Simulation summary

HfCp2Me2 adsorbed on hydroxylated monoclinic ZrO2(-111), with 4.5 bridging OH per nm², not dissociated, surface concentration 0.75E14 cm-2 / ωB97M-V//r²SCAN+rVV10 (remark: not checked against measurements; a bond of the surface opens) / E_slab+ads − E_slab − E_ads,free: -1.12 eV
amorphous Ta2O5 with 4.7 OH per 100 Å² of surface, reaction Ru(tmm)(CO)3 → Ru(tmm)(CO)2* + CO (Ru(tmm)(CO)3 = tricarbonyl(trimethylenemethane)ruthenium) at a full inhibitor layer of butanethiol (bound by BuSH + OH* → C4H9S* + H2O; 3.1 per nm²), 1.27 nm² periodic slab, gas held at 10 Pa / transition-state theory on optB88-vdW//r²SCAN+rVV10 (remark: not checked against measurements; from a constrained structure, not a true saddle; one patch of a glass that a learned potential made; the slab has a lower form; with estimated vibrations) / Arrhenius activation energy for reaction from the adsorbed state (250 °C): 1.70 eV / lg(k/s⁻¹) for the reaction starting from the adsorbed state, 250 °C: -3.6 / common logarithm of the rate coefficient for the reverse process (per second) at 250 °C: 12.2 / log10 of the reaction probability at 250 °C: -14.1
amorphous In-Ga oxide (In:Ga = 1:1), Ga atom (bonded to 5 O; 3.23 Å from the defect) at an O vacancy holding one H (charge -1; as H on metal; the missing O was bonded to 1 In and 2 Ga; nearest metals Ga at 1.9 Å, Ga at 2.0 Å, In at 2.2 Å, In at 3.1 Å and Ga at 3.2 Å) / r2SCAN meta-GGA (remark: such values missed their lab check; a learned potential made the glass; it may ionize in a larger cell; metals trap two of the electrons, and in HSE06 such forms are almost never as stable as charge +1; the sign means little, as η is near 1) / C_Q(⁷¹Ga): -18.0 MHz / asymmetry η_Q of the quadrupole coupling tensor: 0.94
gaseous TiCl3I, name: trichloroiodotitanium / ωB97M-V//ωB97X-D3(BJ) (remark: not checked against measurements; unsure, as CCSD(T) disagrees; probably a little low, as the bonds to iodine come out too short) / vertical electron affinity EA_v: 2.69 eV / first VDE of the corresponding monoanion: 3.60 eV
a single Mg adatom on Ru(0001) / DFT (PBEsol) (remark: the same calculation in r2SCAN+rVV10 missed its lab check on barriers) / E_a for hopping along the fast-diffusion direction: 0.062 eV
Hf0.5Zr0.5O2:Mn (Pca2₁, 6.25% cation-site substitution, 3.12% of O sites vacant for charge balance), fully relaxed at zero stress, one Hf15Zr15Mn2O62 special quasirandom structure, uniform switching path that exchanges the polar and spacer layers / HSE06 on r²SCAN+rVV10 geometries (remark: not checked against measurements) / polarization reversal barrier: 56.4 meV per formula unit
Si-terminated fluorite NiSi2(111) under a thin melt-quenched Ta layer, 151 Å² surface cell, crystal cut with its topmost layer 0.78 Å above the adjacent (Ni) layer, covered by 26 atoms/nm², mean of 2 samples / r2SCAN meta-GGA (remark: a learned potential made the layer) / average interfacial Ni-Ta bond length (added atoms to substrate): 2.88 Å / average interfacial Si-Ta bond length (added atoms to substrate): 2.70 Å
otherwise H-covered Si(001)-2×1 with rebonded SB steps, reaction GeH3SiH3(g) → GeH3* + SiH3* (dissociative adsorption) at two neighbouring rebonded atoms at a step's foot (bare Si and bare Si), 4.73 nm² cell / transition-state theory on RPBE//r²SCAN+rVV10 (remark: r2SCAN+rVV10 missed its lab check on barriers) / decadic logarithm of the rate per available site in 1/s, from the gas phase over the barrier, at 1 Torr and 400 °C: -1.7 / decadic logarithm of the rate per available site in 1/s, from the gas phase over the barrier, at 1 Torr and 600 °C: -0.9 / decadic logarithm of the rate per available site in 1/s, from the gas phase over the barrier, at 1 Torr and 800 °C: -0.5 / decadic logarithm of the rate per available site in 1/s, from the gas phase over the barrier, at 1 Torr and 1000 °C: -0.1